Computed values

one Au atom on free-standing monolayer h-BN with a six-atom hole (one ring) whose 6 rim atoms each carry one H
functional: RPBE on r2SCAN+rVV10 geometries
remark: the same calculation in r2SCAN+rVV10 missed its lab check
E_ads at the most favorable site, referenced to the isolated atom, positive for binding: -0.06 eV
energy at the penetration transition state, referenced to the free atom: 0.81 eV
lowest-energy-site energy with respect to an adatom on the pristine monolayer: -0.13 eV
ETS for penetration vs. adatom on the pristine sheet: 0.62 eV

Cu in Fm3̄m, O_i–S_Cu defect pair, cell with 108 lattice sites, defect–defect distance 3.85 Å, 1 bridging host atom, O 6-fold coordinated to Cu
functional: RPBE on rescaled r2SCAN geometries
remark: not checked against measurements
binding energy Eb (positive values indicate an attractive interaction): 0.008 eV

single Ru adatom on freestanding graphene with one C vacancy, lattice expanded 2% in both in-plane directions
functional: rev-vdW-DF2 on r2SCAN+rVV10 geometries
remark: the same calculation in r2SCAN+rVV10 missed its lab check
E_ads at the most favorable site, referenced to the isolated atom, positive for binding: 9.55 eV
energy at the penetration transition state, referenced to the free atom: -6.21 eV
lowest-energy-site energy with respect to an adatom on the pristine monolayer: -7.48 eV
ETS for penetration vs. adatom on the pristine sheet: -4.15 eV

CuAl₂ in I4/mcm, Ti–Ti solute pair (both atoms on Al lattice sites), θ phase structure, 96-site supercell, 2.72 Å apart, on lattice sites 2.69 Å apart, sharing no host neighbours
functional: RPBE on rescaled r2SCAN geometries
remark: not checked against measurements; may not be converged with the k-mesh
binding energy Eb (positive values indicate an attractive interaction): -0.053 eV

Mg adatom on freestanding O-doped divacancy graphene with 4 O atoms substituted at the vacancy edge
functional: r2SCAN+rVV10
remark: this method missed its lab check
E_ads at the most favorable site, referenced to the isolated atom, positive for binding: 0.79 eV
energy at the most stable site relative to bulk Mg: 1.03 eV
lowest-energy-site energy with respect to an adatom on the pristine monolayer: -0.64 eV

single Mo atom on a pristine 2D GaS sheet, one monolayer thick and freestanding
functional: RPBE on r2SCAN+rVV10 geometries
remark: the same calculation in r2SCAN+rVV10 missed its lab check
E_ads at the most favorable site, referenced to the isolated atom, positive for binding: 2.33 eV

one Ru atom on a free-standing h-BN monolayer with a four-atom vacancy (one B atom plus its three nearest neighbors removed)
functional: rev-vdW-DF2 on r2SCAN+rVV10 geometries
remark: the same calculation in r2SCAN+rVV10 missed its lab check
E_ads at the most favorable site, referenced to the isolated atom, positive for binding: 4.30 eV
lowest-energy-site energy with respect to an adatom on the pristine monolayer: -3.15 eV

Al in Fm-3m, Ti-B pair (Ti on Al's site and interstitial B), 108-site supercell
functional: r²SCAN
remark: not checked against measurements; the interaction reaches far, so further shells and periodic images may matter
E_bind for the most energetically favourable geometry found (positive if bound): 0.313 eV

1T-TiS₂ monolayer, free-standing, with adjacent upper-face and lower-face S vacancies at minimum separation and one Ga atom
functional: rev-vdW-DF2 on r2SCAN+rVV10 geometries
remark: the same calculation in r2SCAN+rVV10 missed its lab check; the empty opening is metastable
E_ads at the most favorable site, referenced to the isolated atom, positive for binding: 2.72 eV
energy at the penetration transition state, referenced to the free atom: -1.31 eV
lowest-energy-site energy with respect to an adatom on the pristine monolayer: 0.23 eV
ETS for penetration vs. adatom on the pristine sheet: 1.64 eV

one Mn atom on free-standing graphene with a divacancy whose 4 rim atoms are replaced by O
functional: r2SCAN+rVV10
remark: this method missed its lab check
E_ads at the most favorable site, referenced to the isolated atom, positive for binding: 1.15 eV
energy at the penetration transition state, referenced to the free atom: -0.06 eV
energy at the most stable site relative to bulk Mn: 2.30 eV
energy relative to bulk Mn at the transition state for passing through: 3.39 eV
lowest-energy-site energy with respect to an adatom on the pristine monolayer: -0.74 eV
ETS for penetration vs. adatom on the pristine sheet: 0.35 eV

Ru in P6₃/mmc, Ti–Ti solute pair (both atoms on Ru lattice sites), 3.76 Å pair in a 96-site cell, parent sites 3.79 Å apart, 4 host atoms common to both first shells
functional: r²SCAN
remark: this method missed its lab check on indium's pairs in Cu and Ag
binding energy Eb (positive values indicate an attractive interaction): -0.043 eV

one W atom on free-standing monolayer 1H-MoS2 with one S vacancy in the upper face, at 4% biaxial tension
functional: rev-vdW-DF2 on r2SCAN+rVV10 geometries
remark: the same calculation in r2SCAN+rVV10 missed its lab check
E_ads at the most favorable site, referenced to the isolated atom, positive for binding: 6.19 eV
energy at the penetration transition state, referenced to the free atom: -4.07 eV
lowest-energy-site energy with respect to an adatom on the pristine monolayer: -0.84 eV
ETS for penetration vs. adatom on the pristine sheet: 1.28 eV